Calculated properties

Compound	Space group	Case	Method	Remark	Result
the gas-phase protolysis AlH(CH3)2 + HCOOH → Al(HCOO)(CH3)2 + H2	-	-	ωB97M-V//ωB97X-D3(BJ)	-	Eckart tunneling factor at the highest transition state (100 °C) 1; Eckart tunneling factor at the highest transition state (200 °C) 1; Eckart tunneling factor at the highest transition state (300 °C) 1; Eckart tunneling factor at the highest transition state (400 °C) 1
gaseous SFBr	-	name: bromofluorosulfur	CCSD(T)//ωB97X-D3(BJ)	-	adiabatic ionization energy 9.53 eV
non-crystalline InGaZnO4 formed by cooling at 3 kelvin per picosecond	-	Ga atom (bonded to 4 O; 2.68 Å from the defect) at interstitial H (charge +1; as a hydroxyl; nearest metals Zn at 2.4 Å, Zn at 2.5 Å, In at 2.7 Å, Ga at 2.7 Å and Zn at 2.8 Å)	r²SCAN	such values missed their lab check; a learned potential made the glass; includes a lasting rearrangement of the glass	quadrupole coupling C_Q of ⁷¹Ga 25.3 MHz; field-gradient asymmetry η 0.06
adsorbed F atom on I-precovered Mo(110), I precoverage 6.2 × 10¹⁴ cm⁻²	-	1.12 nm² cell	rev-vdW-DF2	this method missed its lab check on clean surfaces	adsorption energy (negative if bound) -4.89 eV; change in adsorption energy from the clean surface (positive if weaker) 0.29 eV
gas-phase reaction Si(OCH3)3(CH2CH2CH3) + cyclo[CH2SiH2CH2SiH2] → Si(OCH3)2(CH2CH2CH3)(CH2SiH2CH2SiH2OCH3)	-	second reactant: a molecular model of a carbosilane ring of two Si; surface modeled: a low-k organosilicate	PBE0-D3(BJ)//ωB97X-D3(BJ)	not checked against measurements	activation enthalpy at 298 K (from separated reactants, singlet path) 142.4 kJ/mol
OH-terminated m-HfO2(-111) (terminal OH: 2.3 nm⁻², bridging OH: 2.3 nm⁻²)	-	C atom (in C9H17HfN2; bonded to H, 2 C and Hf; one of 5 alike) of the adsorbed product of the step O-H* + HfCp(NMe2)3 → O-Hf(C5H5)(NMe2)2* + HNMe2, coverage 0.76 per nm²	PBEsol ΔSCF on r2SCAN+rVV10 geometries	not checked against measurements; the product may have lower forms	core-level C 1s binding-energy shift (relative to C bonded to H, 2 C and Hf in gaseous HfCp(NMe2)3) -0.30 eV
Al(CH3)2ClI* → Al(CH3)2Cl* + I* on the Al-terminated θ-CuAl2(001) surface	-	-	rev-vdW-DF2	this method puts whole depositions too far uphill	reaction energy (each species adsorbed separately) -0.13 eV
neutral Zn atom interacting with a neutral Re atom in vacuum	-	lowest electronic state found, relative to the separate atoms	scalar-relativistic CCSD(T)	not checked against measurements; lacks spin-orbit coupling, which matters here	interaction energy (1 Å apart) 166.2 eV; interaction energy (1.1 Å apart) 105.2 eV; interaction energy (1.2 Å apart) 67.50 eV; interaction energy (1.3 Å apart) 44.22 eV; interaction energy (1.6 Å apart) 13.19 eV; interaction energy (1.8 Å apart) 6.173 eV
dissociative electron capture by gaseous CF3Cl to give CF2Cl + F⁻	-	-	ωB97M-V//ωB97X-D3(BJ)	not checked against measurements	thermochemical threshold energy at 0 K 1.96 eV
amorphous In-Ga-Zn-O (In:Ga:Zn = 4:1:1)	-	O atom (bonded to 2 In and 1 Ga; to 3 In and 1 Ga without the defect; 2.30 Å from the defect) at interstitial H (charge -1; as H on metal; nearest metals In at 1.8 Å, In at 2.0 Å, In at 2.9 Å, In at 3.0 Å and Ga at 3.0 Å)	r²SCAN	such values missed their lab check; a learned potential made the glass; usually not the lowest form at this charge	quadrupole coupling C_Q of ¹⁷O 5.68 MHz; field-gradient asymmetry η 0.31
clean Ge(001)-2×1	-	reaction SiH4(g) → SiH3* + H* (dissociative adsorption) at the two atoms of one dimer (bare Ge and bare Ge), 2.56 nm² cell	HSE06-D3(BJ)//r2SCAN+rVV10	not checked against measurements	adsorption energy before reaction (negative if bound) -0.48 eV; reaction energy (from the separated reactants to the product) -1.60 eV
TiI(ads) on the mixed Si–Ti termination of C54-TiSi2(131) (unit cell edges a < b < c)	-	-	r2SCAN+rVV10//rev-vdW-DF2	the same calculation in rev-vdW-DF2 missed its lab check	formation energy (against Ti(s), HI(g) and H2(g)) -2.73 eV
theta-Al2O3 (001) slab model (space group C2/m, 6 cation layers, no substrate)	-	indexed on a 11.8 × 2.9 × 5.6 Å cell, 2×1 cell, with 5 H2O taken up on each face per 34 Å² cell	r2SCAN+rVV10	not checked against measurements; some molecules are loosely bound and turn easily; sensitive to the arrangement of H; the k-mesh can miss a band edge	electron affinity (from the bulk band edge, mean of both faces) 0.86 eV
neutral K atom interacting with a neutral Lu atom in vacuum	-	lowest electronic state found, head-on collision, by centre-of-mass energy	scalar-relativistic ωB97M-V	not checked against measurements	distance of closest approach (at 1 eV) 2.578 Å; distance of closest approach (at 3 eV) 2.158 Å; distance of closest approach (at 10 eV) 1.756 Å; distance of closest approach (at 30 eV) 1.418 Å; distance of closest approach (at 100 eV) 1.087 Å; distance of closest approach (at 300 eV) 0.833 Å
RhH(PF3)2(a) → Rh(PF3)2(a) + H(a) on the Rh(111) facet	-	-	rev-vdW-DF2	this method missed its lab check; a bond is so stretched that an adsorbate may be little more than its pieces; a ligand is bound by another atom than usual	activation barrier from the adsorbed reactant 0.13 eV
Nb-for-B substitution in a suspended h-BN monolayer	-	-	r2SCAN+rVV10 with spin–orbit coupling	the conduction band edge is a weakly bound state; such values missed their lab check	transition level below conduction band (+2/+1) 6.88 eV; transition level below conduction band (+1/0) 3.78 eV; transition level below conduction band (0/-1) 1.05 eV
P on Se's site in free-standing monolayer 1T-HfSe2	-	-	dielectric-dependent range-separated hybrid r2SCAN	depends on the cell's size; one charge is never the lowest in HSE06 (negative U); such values missed their lab check	transition level above valence band (+1/0) 0.42 eV; transition level below conduction band (+1/0) 1.63 eV; transition level relative to the vacuum level (+1/0) -6.07 eV
β-Si3N4	P63/m	vacancy of Si, charge -4, atom: Si with 4 N at 1.58 to 1.81 Å, part of the defect	r2SCAN ΔSCF	such values missed their lab check; the frozen core may make Si's shifts 10 to 20% too large	core-level Si 2p binding-energy shift (relative to the perfect crystal) -2.90 eV; initial-state part of the Si 2p shift (relative to the perfect crystal) -2.86 eV; final-state (screening) part of the Si 2p shift (relative to the perfect crystal) -0.04 eV
α-cristobalite SiO2(101) surface with 2.4 OSi(CH3)3 and 2.4 OH groups per nm²	-	surface C atom (bonded to 3 H, and to F of the adsorbate; 0.9 Å below the adsorbate-free surface's top heavy atom) beside reacted XeF2 (split into Xe (with no bond to the surface), F (on Si) and CH3F (with CH3 from the slab, with no bond to the surface)), coverage 0.61 per nm²	r2SCAN on r2SCAN+rVV10 geometries	one of several forms of this termination; other products may be lower	Bader charge of C (ground state) 0.50 e; Bader charge of C (with the core hole, counting its charge) -0.47 e
gas-phase dissociative electron attachment e⁻ + HfH(vinyl)3 → Hf(vinyl)3⁻ + H	-	-	CCSD(T)//ωB97X-D3(BJ)	not checked against measurements	thermochemical threshold energy at 0 K 2.86 eV
encounter complex for gas-phase conversion of RhCl3 and AlI3 into RhCl2I and AlClI2 by ligand exchange	-	singlet	ωB97X-D3(BJ)	a ground state's spin is unsure	entropy at 298 K and 1 bar relative to the separated reactants -162.0 J/(mol K)
hexagonal lanthana	-	F-for-O substitution adjacent to a missing La atom, in its lowest form at each charge	HSE06	the supercell may bias an open shell's anisotropy; a charge isn't stable at this strain; not checked against measurements	transition level above the valence band top at +2% biaxial strain in the (001) plane (-2/-3) 5.084 eV
the gas-phase reaction CH3C(O)OH + Si(O)(OSiH3)3 → CH2C(O)OH + Si(OH)(OSiH3)3	-	second reactant: a molecular model of a non-bridging oxygen, which is an Si-O radical; surface modeled: silica	CCSD(T)//ωB97X-D3(BJ)	not checked against measurements	reaction enthalpy at 298 K -103.0 kJ/mol
aqueous Hf–N bond cleavage by H2O2 (O–O bond intact) in the Hf(OH)3-NHHf(OH)3 cluster model of an oxidized hafnium nitride surface	-	3 further explicit waters, etchant at 1 mol/L, a path on which the metal first binds the new group	LC-ωPBE-D3(BJ)/SMD//B3LYP-D4	this method missed its lab check; the metal has fewer neighbors than in many solids, so may react far more easily than its film; the metal may hold too few waters; ωB97M-V's barriers on metals are below measured ones; forms with a further bridge, which can be much lower, were left out	Gibbs energy barrier at 25 °C (largest rise from the reactants or any minimum reached first) 63.0 kJ/mol; log10 of the Eyring rate per bond in s⁻¹ (25 °C, 1 mol/L of etchant) 1.8